Calculated properties

Crystal	Space group	Case	Method	Remark	CBM depth below vacuum [eV]
HfSnSe$_4$	P2$_1$/m, monoclinic	2D sheet, 2-layer stack	r2SCAN+D3(BJ)	-	5.2
ordered PtS$_{0.5}$Se$_{1.5}$	Pm, monoclinic	2D sheet, 2-layer stack	vdW-DF2	doubtful	5.2
KO (1 1 0)	Cmce, orthorhombic	4.8 Å thick film	PBEsol+D3(BJ)	-	0.9
ordered Cd$_{0.75}$Hg$_{0.25}$S (0 1 0)	Pmn2$_1$, orthorhombic	14.3 Å thick film	GGA-PBEsol	-	4.8
Li$_4$CuNCl$_2$ (0 1 0)	Immm, orthorhombic	14.7 Å thick film	LDA	doubtful: the smearing may have much effect on the result	1.6
monoclinic GaTe	C2/m, monoclinic	2D sheet, 2-layer stack	PBEsol+D3	-	3.7
CsK2AsO4	I-42m	(100) surface, 9.6 Å film	r2SCAN+D3(BJ)	-	1.9
LiBaP (11-20)	P-6m2, hexagonal	17.5 Å thick film	WC	-	1.5
In$_2$TiF$_6$ (0 1 0)	C2/m, monoclinic	7.5 Å thick film	HSE	-	3.9
alpha-AgVO3	C2/c	(001) surface, 5.3 Å film	LDA+U	-	5.3
ordered ZnS$_{0.2}$Te$_{0.8}$ (1 0 0)	Imm2, orthorhombic	6.3 Å thick film	GGA-PBEsol	-	3.8
PbSnSSe	Cm	(010) surface, 12.6 Å film	HSE	-	3.3
ordered Ge$_{0.25}$Si$_{0.75}$ (0 0 1)	Pmmn, orthorhombic	21.9 Å thick hydrogen-passivated film	LDA	doubtful: the cell isn't fully relaxed	4.1
BaTa2O6	P-31m	(11-20) surface, 8.0 Å film	r²SCAN	-	3.2
SiS2	-	(010) film, about 12 Å thick	LDA	-	3.9
β-RbSiH$_3$ (0 0 1)	-	13.2 Å thick film	r²SCAN	-	2.0
MgV$_2$Cl$_6$	C2/m, monoclinic	2D sheet, 2-layer stack	SCAN+rVV10	not the ground state	2.8
NbN (1 1 0)	I4$_1$md, tetragonal	6.1 Å thick film	r²SCAN	-	2.6
LiP (0 1 0)	P2$_1$/c, monoclinic	4.9 Å thick film	r2SCAN+rVV10	-	4.1
Cd$_2$Hg$_2$ZnSe$_5$ (1 0 0)	I-4m2, tetragonal	8.5 Å thick film	HSE	-	4.3
Cu$_2$SiSe$_3$ (0 1 0)	Cc, monoclinic	11.6 Å thick film	r²SCAN	-	4.8
AcZnAsO (1 0 0)	P4/nmm, tetragonal	8.3 Å thick film	GGA-PBEsol	-	2.7
TlSbTeO$_6$ (11-20)	P312, trigonal	10.6 Å thick film	r²SCAN	-	4.8
Zr2SSeTe2	Pm	sheet, 2 layers	HSE06+D3(BJ)	doubtful	4.8